First-principles data

| formula | case | method | remark | Born effective charge Z* of Tm (average) [e] | Born effective charge Z* of Zr (average) [e] | Born effective charge Z* of O (average) [e] |
|---|---|---|---|---|---|---|
| Pca2₁ ZrO<sub>2</sub> with 18.8% Tm on cation sites, compensated by vacancies on 4.69% of O sites | stress-free, one quasi-random Zr26Tm6O61 cell | r2SCAN+rVV10 | the polar phase is strongly distorted | 3.91 | 5.29 | -2.64 |